| Compound | Case | Method | Remark | Result |
|---|---|---|---|---|
| gallium(III) antimonide (GaSb) | iodine atom occupying an antimony lattice site | r2SCAN+rVV10 | - | Bader charge of the I atom (defect charge +2) -0.42 e; Bader charge of the I atom (defect charge +1) -0.41 e; Bader charge of the I atom (defect charge 0) -0.46 e |
| zinc blende ZnO with Se on 8.33% of the anion sites | stress-free, Zn48O44Se4 cell | r2SCAN+rVV10 | - | volume per cation site 24.68 Å³ |
| a-In–Ga–Zn–O with cation ratio In:Ga:Zn = 3:1:1 | O atom (bonded to 3 In and 1 Ga; to 2 In and 1 Ga without the defect; 3.06 Å from the defect) at an O vacancy (charge 0; the missing O was bonded to 2 In, 1 Ga and 1 Zn; nearest metals Ga at 1.4 Å, In at 2.0 Å, In at 2.2 Å, Zn at 2.6 Å and Ga at 3.2 Å) | DFT (r2SCAN) | such values missed their lab check; a learned potential made the glass; it may ionize in a larger cell | quadrupole coupling C_Q of ¹⁷O 3.26 MHz; field-gradient asymmetry η 0.20 |
| reaction Si3H8* → SiH3SiHSiH3* + H* on Si-terminated PtSi(011) (axes b < a < c) precovered with 3.8 CH2CHCH2 per nm² | 1.58 nm² cell | harmonic transition-state theory on RPBE//rev-vdW-DF2 | the reactant is unbound in this method, so this means little | log10 of the forward rate constant in s⁻¹ (200 °C) -10.9; log10 of the forward rate constant in s⁻¹ (300 °C) -7.1; log10 of the forward rate constant in s⁻¹ (400 °C) -4.4 |